adsorbate-free hexagonal La<sub>2</sub>O<sub>3</sub>(0001), surface O atom (bonded to 3 La, and to Si of the adsorbate; 0.6 Å above the adsorbate-free surface's top heavy atom) beside intact adsorbed SiMe2(NMe2)2, areal coverage of 0.83 per square nanometer | r2SCAN ΔSCF on r2SCAN+rVV10 geometries (remark: its lab check passed, but had no case like this; the substrate's O line converged slowly; a little less sure, as it converged slowly) | core-level O 1s binding-energy shift (relative to the substrate's own line): 1.32 eV | final-state (screening) part of the O 1s shift (relative to the substrate's own line): 0.64 eV
α-cristobalite SiO2(101) with 2.4 OSiMe3 and 2.4 OH per nm², C atom (in a molecule with no bond to the surface; bonded to 3 H and Hf) of intact adsorbed Hf(MeCp)2Me(OMe), coverage 0.61 per nm² | PBEsol ΔSCF on r2SCAN+rVV10 geometries (remark: its lab check passed, but had no case like this; one of several forms of this termination) | core-level C 1s binding energy (from the vacuum level of the adsorbate-free surface, calibrated to one measured line): 287.57 eV
amorphous Ga-Zn-O with Ga:Zn = 1:1, Ga atom (bonded to 4 O and 1 H; to 4 O without the defect; 2.14 Å from the defect) at interstitial H (charge -1; as H on metal; nearest metals Zn at 1.6 Å, Ga at 2.1 Å, Ga at 2.4 Å, Zn at 3.0 Å and Zn at 3.1 Å) | LAK on r2SCAN geometries (remark: such values missed their lab check; a learned potential made the glass; usually not the lowest form at this charge) | quadrupole coupling C_Q of ⁷¹Ga: -20.5 MHz
fluorinated m-HfO<sub>2</sub>(001) with 7.6 bridging F/nm², N atom (in H6NSi2; bonded to 2 Si, and to Hf of the surface) of reacted trisilylamine (split into H6NSi2 (on Hf) and SiH3 (on O)), areal coverage of 0.95 per square nanometer | r2SCAN ΔSCF on r2SCAN+rVV10 geometries (remark: not checked against measurements; one of several forms of this termination; the surface is metastable, as it has a lower form; other products may be lower) | core-level N 1s binding-energy shift (relative to N bonded to 3 Si in gaseous SiH3(NSi2H6)): -1.57 eV | initial-state part of the N 1s shift (relative to N bonded to 3 Si in gaseous SiH3(NSi2H6)): -0.09 eV | final-state (screening) part of the N 1s shift (relative to N bonded to 3 Si in gaseous SiH3(NSi2H6)): -1.48 eV
amorphous phase of In-Ga-Zn-O with 1:4:1 cation stoichiometry, O vacancy holding two H (charge +2) | r²SCAN (remark: not checked against measurements; a learned potential made the glass; with the core hole its sign may differ; some sites aren't minima in HSE06; some sites include a lasting rearrangement of the glass) | scatter (1σ) of the initial-state O 1s binding-energy shift (among 9 sites, each averaged over the O other than a hydroxyl's within 4 Å of the defect, relative to the same atoms without it): 0.07 eV
Si vacancy (V_Si) near the SiO<sub>2</sub>/4H-SiC(11-20) interface, 0.7 Å into the 4H-SiC from interface 2, at a site bonded to 3 C + 1 O, Fermi level at the VBM of 4H-SiC, against Si | HISS (remark: one site in one model; the defect moves or rebonds away from this site; includes a wider rearrangement of the stack; its rebonding leaves an atom further out short of a bond; a broken-symmetry spin state; not checked against measurements) | formation energy (charge 0): 4.71 eV
[Sn(C<sub>6</sub>H<sub>4</sub>O<sub>7</sub>)(H<sub>2</sub>O)]²⁻(aq), distorted seesaw, singlet, ligand bound by 1 alcohol O and 2 carboxyl O; ligand, in any protonation state: citrate | ωB97M-V/SMD//B3LYP-D4 with no outer waters | Wiberg bond order from Sn to the ligand's alcohol O: 0.57 | lowest Wiberg bond order from Sn to the ligand's carboxyl O: 0.34 | highest Wiberg bond order from Sn to the ligand's carboxyl O: 0.42 | Wiberg bond order from Sn to water: 0.16
zinc-blende GaAs (space group F-43m), Mg on Ga's site next to Si on Ga's site, charge 0, Cs symmetry, local vibrational mode: the highest of 6 | PBEsol at r2SCAN's lattice | harmonic wavenumber (64-site cell, one k-point): 386 cm-1